Simulation summary

- Ta2Cr (I4/mmm): MACE-MPA-0 (machine-learned potential) (remark: without LO-TO splitting) highest optical phonon frequency at Γ 232 1/cm
- Hf₃Se₂Te₄ (No. 164): r²SCAN+D3(BJ) (remark: without LO-TO splitting) highest optical phonon frequency at Γ 209 1/cm
- B2 WMo (Pm-3m), -1% biaxial strain in the (001) plane: PBEsol (remark: without LO-TO splitting) highest optical phonon frequency at Γ 195 1/cm
- tetragonal calcium titanium oxide, +1.5% uniaxial strain along [110]: r²SCAN (remark: without LO-TO splitting) highest optical phonon frequency at Γ 839 1/cm
- Zr₃TiSe₈ (No. 215): MACE-MPA-0 (machine-learned potential) (remark: without LO-TO splitting) highest optical phonon frequency at Γ 238 1/cm
- Fe₇Ni₂ (No. 164): r²SCAN (remark: without LO-TO splitting) highest optical phonon frequency at Γ 290 1/cm
- Hg₃Zn₂Te₅ (No. 166): PET-OMAD-S (machine-learned potential) (remark: without LO-TO splitting) highest optical phonon frequency at Γ 121 1/cm
- GeZr3O8 (P-4m2): MACE-MPA-0 (machine-learned potential) (remark: without LO-TO splitting) highest optical phonon frequency at Γ 647 1/cm
- BiO₂ (bismuth tetroxide) (No. 15): PBEsol (remark: without LO-TO splitting) highest optical phonon frequency at Γ 631 1/cm
- Fr₃RbAg₄ (No. 47): PET-MAD-S 1.6 (machine-learned potential) (remark: without LO-TO splitting) highest optical phonon frequency at Γ 68 1/cm
- LiAgVF6 (P312): CHGNet 0.3.0 (machine-learned potential) (remark: without LO-TO splitting) highest optical phonon frequency at Γ 491 1/cm
- Nb5Ta4Co (P4/mmm): SevenNet-l3i5 (machine-learned potential) (remark: without LO-TO splitting) highest optical phonon frequency at Γ 183 1/cm
- SnZn5S3TeSe2 (Cm): PET-OMat-S (machine-learned potential) (remark: without LO-TO splitting) highest optical phonon frequency at Γ 325 1/cm
- Pb₄SbAsBr₂ (No. 119): PET-OMat-S (machine-learned potential) (remark: without LO-TO splitting) highest optical phonon frequency at Γ 168 1/cm
- ZrPt₆Ag (No. 123): PBEsol (remark: without LO-TO splitting) highest optical phonon frequency at Γ 209 1/cm
- Ni3P2 (P-4m2): HSE06 (remark: without LO-TO splitting) highest optical phonon frequency at Γ 419 1/cm